{"compound": "amorphous InGaZnO4", "system": "Zn atom (bonded to 5 O; 3.44 Å from the defect) at an O vacancy (charge 0; the missing O was bonded to 2 In and 1 Zn; nearest metals In at 1.8 Å, In at 1.8 Å, Zn at 2.9 Å, Zn at 3.4 Å and Ga at 3.6 Å)", "method": "DFT-r2SCAN", "remark": "not checked against measurements; a learned potential made the glass; with the core hole its sign may differ", "initial-state ΔBE(Zn 1s) vs. the Zn mean in the defect-free film [eV]": -0.68, "initial-state contribution to the Zn 1s binding energy shift, referenced to the same atom with no defect present [eV]": 0.49}